{"formula": "freestanding (001)-oriented ZrO₂ thin film 3 cation layers thick, cut from the ferroelectric orthorhombic Pca2_1 phase", "case": "polar axis: c, supercell: 1×2, negative-to-positive face transfer: 1 O²⁻ per 53 Å²", "xc": "r2SCAN+rVV10", "remark": "not checked against measurements; it may have no barrier to the lower form; only metastable; the k-mesh can miss a band edge", "bulk-based EA of the positively polarized surface [eV]": 3.94, "electron affinity E_vac − E_C (bulk E_C, surface with negative bound polarization charge) [eV]": 3.25}
{"formula": "freestanding (111)-oriented HfO₂ thin film 8 cation layers thick, cut from the ferroelectric orthorhombic Pca2_1 phase", "case": "P ∥ c, 4 × (O → 2 F) per face, 45 Å² cell", "xc": "r2SCAN+rVV10", "remark": "not checked against measurements; the k-mesh can miss a band edge", "bulk-based EA of the positively polarized surface [eV]": 2.83, "electron affinity E_vac − E_C (bulk E_C, surface with negative bound polarization charge) [eV]": 5.19}
{"formula": "freestanding (011)-oriented Hf₀.₅Zr₀.₅O₂ thin film 4 cation layers thick, cut from the ferroelectric orthorhombic Pca2_1 phase", "case": "spontaneous polarization along c, Hf/Zr/Hf/Zr plane sequence, bare slab", "xc": "one-shot HSE06 on r2SCAN+rVV10 orbitals and geometries", "remark": "not checked against measurements; it may have no barrier to the lower form; only metastable; the k-mesh can miss a band edge", "bulk-based EA of the positively polarized surface [eV]": 1.22, "electron affinity E_vac − E_C (bulk E_C, surface with negative bound polarization charge) [eV]": 1.72}